Simulation summary

Crystal  Case  Method  Remark  Result
Ti2AlC on AlGaN2 (10-10)  -  r2SCAN with HSE06 band edges  this method failed its lab check  φ_Bn 1.40 eV; φ_Bp 2.78 eV
Be2C (111) on PrAlO3 (10-11)  -  r2SCAN+rVV10 with HSE06 band edges  4f levels left out  valence band offset E_v(Be2C) − E_v(PrAlO3) 4.60 eV; conduction band offset E_c(Be2C) − E_c(PrAlO3) 1.07 eV
Zn (0001)–LaScO3 (001) interface  -  r2SCAN+rVV10  this method failed a lab check: a work of adhesion's change between two substrates  reversible work per unit area to separate the interface into two free surfaces 0.87 J/m2; work of adhesion W_ad (at most 2γ_metal) 0.87 J/m2; contact angle (CA) 59 °
CoAl on AlGaN2 (0001)  -  r2SCAN  -  specific interfacial energy 2.27 J/m2
amorphous Mg0.6Ba0.4O1 on Si  -  r2SCAN with hybrid band edges  a learned potential made the glass; this method failed its lab check  conduction band offset E_c(Mg0.6Ba0.4O1) − E_c(Si) 1.052 eV; valence band offset E_v(Si) − E_v(Mg0.6Ba0.4O1) 2.729 eV
Ca (111)–Nb2C (01−11) interface  -  r2SCAN+rVV10  -  reversible work per unit area to separate the interface into two free surfaces 1.97 J/m2; work of adhesion W_ad (at most 2γ_metal) 1.12 J/m2; contact angle (CA) 0 °; interfacial separation 2.56 Å
Hf5Si3 on InAlAs2(001)  -  r2SCAN with HSE06 band edges  this method failed its lab check  φ_Bn 0.68 eV; φ_Bp 0.68 eV
CoPb deposited on a-SiO2  -  r2SCAN with HSE06 band edges  a learned potential made the glass; doubtful  φ_Bp 5.291 eV
AlAs0.5625P0.4375/GaAs0.75P0.25, (001) orientation, at the in-plane lattice constant of GaAs  -  HSE06 with spin–orbit coupling  -  conduction band offset E_c(GaAs0.75P0.25) − E_c(AlAs0.5625P0.4375) 0.253 eV; valence band offset E_v(AlAs0.5625P0.4375) − E_v(GaAs0.75P0.25) -0.660 eV; computed E_g(AlAs0.5625P0.4375) 1.914 eV; computed E_g(GaAs0.75P0.25) 1.506 eV
crystalline Ti3TaC4 deposited on a-HfO2, with 4.5 interfacial O atoms per nm²  -  r2SCAN with HSE06 band edges  a learned potential made the glass; doubtful  φ_Bp 4.29 eV
PbTe (100) on top of Rb2S3 (110)  -  r2SCAN+rVV10  -  work per unit area to separate the interface into two free surfaces 0.28 J/m2; closest atomic contact across the interface 2.93 Å; interface dipole barrier 0.98 eV
TiS3 (001) on top of WS2 (0001)  -  r2SCAN+rVV10  -  work per unit area to separate the interface into two free surfaces 0.31 J/m2; closest atomic contact across the interface 3.40 Å; interface dipole barrier 0.00 eV
Ba2ZnN2 (110) on ScNbO4 (010)  -  r2SCAN+rVV10 with HSE06 band edges  -  valence band offset E_v(Ba2ZnN2) − E_v(ScNbO4) 3.11 eV; conduction band offset E_c(Ba2ZnN2) − E_c(ScNbO4) -0.85 eV
GaN channel with an a-HfMgO3 dielectric  -  dielectric-dependent PBE0  a learned potential made the glass  computed electronic band gap of the insulating layer 6.168 eV
Se_Ge or Se_Si at the interface between Si and the Si0.75Ge0.25(001) substrate  0.83×10¹⁴/cm²  r2SCAN  the alloy is an ordered stand-in  bulk-to-interface segregation energy ΔE_seg (Si0.75Ge0.25 bulk reference) 0.01 eV; segregation energy relative to bulk silicon -0.05 eV
BaZr0.5Sn0.5O3/SrZrO3, (001) orientation, at the in-plane lattice constant of BaZr0.5Sn0.5O3  -  a dielectric-dependent hybrid with spin–orbit coupling  this method failed a lab check: barrier for electrons  conduction band offset E_c(SrZrO3) − E_c(BaZr0.5Sn0.5O3) -0.590 eV